DFT results

RuTi (No. 221), vacancy-assisted yttrium migration, on the Ti sublattice, in a pair with one Ti vacancy by optB86b-vdW on r2SCAN geometries (remark: not checked against measurements; an upper bound; activation energies built on it missed their lab check) → migration barrier in all three dimensions 2.56 eV, highest transition-state energy among the impurity hops, referenced to the ground-state impurity–vacancy complex 1.69 eV
VN (vanadium mononitride) (No. 187), vacancy-assisted bismuth migration, substituting for V, as a complex with a vacant V site by optB86b-vdW on r2SCAN geometries (remark: not checked against measurements; a structure wasn't relaxed in its final electronic state; activation energies built on it missed their lab check) → migration barrier within the (001) plane 3.07 eV, upper bound on the migration barrier for three-dimensional diffusion 3.33 eV, highest transition-state energy among the impurity hops, referenced to the ground-state impurity–vacancy complex 1.60 eV
Ru (ruthenium metal) (No. 194), vacancy-assisted antimony migration, on the Ru sublattice, in a pair with one Ru vacancy by optB86b-vdW on r2SCAN geometries (remark: not checked against measurements) → migration barrier within the (001) plane 2.49 eV, upper bound on the migration barrier for three-dimensional diffusion 2.49 eV, highest transition-state energy among the impurity hops, referenced to the ground-state impurity–vacancy complex 0.83 eV, solute–vacancy binding enthalpy at 0 K (positive when the pair is bound) 0.69 eV
TiSi (Pnma), Ga migration by the vacancy mechanism, on Si's site, paired with a vacancy of Si, axes b < c < a by RPBE on r2SCAN geometries (remark: not checked against measurements; activation energies built on it missed their lab check) → migration energy along [100] 2.71 eV, upper bound on the migration barrier for three-dimensional diffusion 2.84 eV, highest transition-state energy among the impurity hops, referenced to the ground-state impurity–vacancy complex 2.58 eV
Nb2N (diniobium nitride) (No. 162), interstitial beryllium diffusion by PBEsol on r2SCAN geometries (remark: not checked against measurements) → migration barrier within the (001) plane 2.05 eV, migration barrier in all three dimensions 3.03 eV, transition-state solution energy of Be, highest saddle, vs. elemental bulk Be 4.09 eV
fluorite calcium fluoride, interstitial copper diffusion, path: the lowest for long-range travel, charge +2 by HSE06 (remark: not checked against measurements) → barrier height for migration 1.89 eV
Mo vacancy in C11b-MoSi2(112) (Si termination), surface reconstructed within the as-cleaved cell, lowest-energy structure found by r²SCAN (remark: this method missed its lab check on pure metals' adatoms; its lowest form is Si vacancy plus Mo vacancy plus Si adatom; a lower path may exist; a lower form of the defect may exist; may depend on the cell's size; uses lower magnetic states in which it wasn't relaxed; this form of the face wouldn't be stable in equilibrium) → E_m⊥, migration barrier perpendicular to the [11-1] direction 4.22 eV, transition-state energy relative to the unreconstructed defect for migration perpendicular to [11-1] 3.77 eV
Ta (tantalum metal) (No. 229), vacancy-assisted beryllium migration, on the Ta sublattice, in a pair with one Ta vacancy by RPBE on r2SCAN geometries (remark: not checked against measurements) → migration barrier in all three dimensions 0.87 eV, highest transition-state energy among the impurity hops, referenced to the ground-state impurity–vacancy complex 0.81 eV, solute–vacancy binding enthalpy at 0 K (positive when the pair is bound) 0.47 eV
Ta2N (ditantalum nitride) (No. 162), interstitial tungsten diffusion by RPBE on r2SCAN geometries (remark: not checked against measurements) → migration barrier within the (001) plane 1.95 eV, migration barrier in all three dimensions 2.16 eV
diffusion of N on interstitial sites along the (011) twin boundary in NiSi of MnP type by GGA-PBEsol (remark: not checked against measurements; some host atoms leave their sites in the lowest form) → migration barrier along [100] 1.06 eV, migration barrier along [01-1] 1.06 eV, lowest-direction migration energy relative to bulk 0.33 eV, migration barrier in the easiest direction minus the bulk's, plus the segregation energy -0.09 eV
OsAl (Pm-3m), Sc migration by the vacancy mechanism, on Al's site, paired with a vacancy of Al by RPBE on r2SCAN geometries (remark: not checked against measurements; an upper bound; activation energies built on it missed their lab check) → migration barrier in all three dimensions 3.75 eV, highest transition-state energy among the impurity hops, referenced to the ground-state impurity–vacancy complex 3.62 eV
diffusion of the pair of substitutional Nb and a vacancy on Al sites in bulk L12 Al3Sc by RPBE (remark: not checked against measurements) → migration energy (E_m) 1.34 eV
diffusion of the interstitial Al along the Σ13 (510)[001] symmetric tilt grain boundary in rock-salt TiN by GGA-PBEsol (remark: not checked against measurements; a path might leave an antisite behind) → migration barrier along [1-50] 7.57 eV, lowest-direction migration energy relative to bulk -1.33 eV, migration barrier in the easiest direction minus the bulk's, plus the segregation energy -9.82 eV
HfN (hafnium mononitride) (No. 225), interstitial niobium diffusion by r²SCAN (remark: not checked against measurements) → migration barrier in all three dimensions 1.66 eV, transition-state solution energy of Nb, highest saddle, vs. elemental bulk Nb 12.86 eV
CoSi2 (cobalt disilicide) (No. 225), vacancy-assisted indium migration, on the Si sublattice, in a pair with one Si vacancy by r²SCAN (remark: not checked against measurements; activation energies built on it missed their lab check) → migration barrier within the (1-11) plane 1.72 eV, upper bound on the migration barrier for three-dimensional diffusion 1.74 eV, highest transition-state energy among the impurity hops, referenced to the ground-state impurity–vacancy complex 1.72 eV
MoC (molybdenum monocarbide) (No. 187), vacancy-assisted iron migration, on the C sublattice, in a pair with one C vacancy by r²SCAN (remark: not checked against measurements; a lower path may be missing; activation energies built on it missed their lab check) → migration barrier within the (001) plane 2.63 eV, upper bound on the migration barrier for three-dimensional diffusion 4.37 eV, highest transition-state energy among the impurity hops, referenced to the ground-state impurity–vacancy complex 2.63 eV
interstitial B diffusion along the Σ5 (310)[001] symmetric tilt boundary of CsCl-type RhAl by GGA-PBEsol (remark: not checked against measurements) → migration barrier along [001] 1.02 eV, migration barrier along [1-30] 3.27 eV, lowest-direction migration energy relative to bulk 0.46 eV, migration barrier in the easiest direction minus the bulk's, plus the segregation energy -4.10 eV
Ni3Si (trinickel silicide) (No. 221), interstitial vanadium diffusion by RPBE on r2SCAN geometries (remark: not checked against measurements) → migration barrier within the (010) plane 0.75 eV, upper bound on the migration barrier for three-dimensional diffusion 0.95 eV, transition-state solution energy of V, highest saddle, vs. elemental bulk V 4.21 eV
diffusion of the O self-interstitial along the (120) twin boundary in monoclinic HfO2, Q = -2 by r²SCAN (remark: this method missed its lab check; no finite-size charge correction) → migration barrier along [001] 0.29 eV
diffusion of the pair of substitutional Sb and a vacancy on Si sites along the (114)[1-10] symmetric tilt grain boundary in C11b WSi2 by GGA-PBEsol (remark: not checked against measurements) → migration barrier along [1-10] 3.01 eV, migration barrier along [22-1] 3.73 eV, lowest-direction migration energy relative to bulk 1.95 eV, migration barrier in the easiest direction minus the bulk's, plus the segregation energy -0.98 eV
TiSi2 (Cmcm), Au migration by the interstitial mechanism, axes a < c < b by PBEsol on r2SCAN geometries (remark: not checked against measurements) → migration energy along [100] 1.42 eV, migration barrier within the (010) plane 1.43 eV, upper bound on the migration barrier for three-dimensional diffusion 2.80 eV, transition-state solution energy of Au, highest saddle, vs. elemental bulk Au 5.39 eV
Ag (elemental silver) (No. 225), vacancy-assisted lithium migration, on the Ag sublattice, in a pair with one Ag vacancy by PBEsol on r2SCAN geometries (remark: not checked against measurements) → migration barrier in all three dimensions 0.69 eV, highest transition-state energy among the impurity hops, referenced to the ground-state impurity–vacancy complex 0.32 eV, solute–vacancy binding enthalpy at 0 K (positive when the pair is bound) 0.00 eV
IrAl (No. 221), vacancy-assisted scandium migration, on the Ir sublattice, in a pair with one Ir vacancy by r²SCAN (remark: not checked against measurements; the ideal crystal is unstable in this method; an upper bound; activation energies built on it missed their lab check) → migration barrier in all three dimensions 5.10 eV, highest transition-state energy among the impurity hops, referenced to the ground-state impurity–vacancy complex 1.82 eV
Si2N2O (Cmc21), Fe migration by the interstitial mechanism, path: the lowest for long-range travel along one line, charge +2 by HSE06 (remark: not checked against measurements) → barrier height for migration 0.59 eV, ΔV_m (> 0 if the migration barrier rises under compression) 9.6 Å^3
cubic zinc sulphide, interstitial boron diffusion, path: the lowest for long-range travel, charge +3 by HSE06 (remark: not checked against measurements) → barrier height for migration 1.38 eV
TaC (tantalum monocarbide) (No. 225), vacancy-assisted tin migration, on the Ta sublattice, in a pair with one Ta vacancy by optB86b-vdW on r2SCAN geometries (remark: not checked against measurements; activation energies built on it missed their lab check) → migration barrier in all three dimensions 5.24 eV, highest transition-state energy among the impurity hops, referenced to the ground-state impurity–vacancy complex 1.91 eV
Ni2Al3 (No. 164), vacancy-assisted hafnium migration, starting from Hf_Ni + V_Ni, lowest-energy pair with Hf moved to the Al site by RPBE on r2SCAN geometries (remark: not checked against measurements; an upper bound; activation energies built on it missed their lab check) → migration barrier within the (001) plane 2.12 eV, upper bound on the migration barrier for three-dimensional diffusion 2.27 eV, highest transition-state energy among the impurity hops, referenced to the ground-state impurity–vacancy complex 1.54 eV
Ti2N (dititanium nitride) (No. 136), vacancy-assisted rhodium migration, on the Ti sublattice, in a pair with one Ti vacancy by RPBE on r2SCAN geometries (remark: not checked against measurements; activation energies built on it missed their lab check) → migration barrier in all three dimensions 2.16 eV, highest transition-state energy among the impurity hops, referenced to the ground-state impurity–vacancy complex 1.89 eV
TaSi2 (tantalum disilicide) (No. 180), vacancy-assisted rhodium migration, on the Si sublattice, in a pair with one Si vacancy by r²SCAN (remark: not checked against measurements; activation energies built on it missed their lab check) → migration energy along [001] 1.12 eV, upper bound on the migration barrier for three-dimensional diffusion 1.42 eV, highest transition-state energy among the impurity hops, referenced to the ground-state impurity–vacancy complex 0.86 eV
PtAl2 (platinum dialuminide) (No. 225), vacancy-assisted cadmium migration, on the Al sublattice, in a pair with one Al vacancy by RPBE on r2SCAN geometries (remark: not checked against measurements; activation energies built on it missed their lab check) → migration barrier in all three dimensions 0.87 eV, highest transition-state energy among the impurity hops, referenced to the ground-state impurity–vacancy complex 0.45 eV
W2C (P-31m), Be migration by the interstitial mechanism by optB86b-vdW on r2SCAN geometries (remark: not checked against measurements) → migration barrier within the (001) plane 2.03 eV, migration barrier in all three dimensions 2.63 eV, transition-state solution energy of Be, highest saddle, vs. elemental bulk Be 3.62 eV
ScAl (No. 221), vacancy-assisted vanadium migration, on the Sc sublattice, in a pair with one Sc vacancy by r²SCAN (remark: not checked against measurements; the whole cell distorts, so it may depend on the cell's size; an upper bound; activation energies built on it missed their lab check) → migration barrier in all three dimensions 1.54 eV, highest transition-state energy among the impurity hops, referenced to the ground-state impurity–vacancy complex 1.46 eV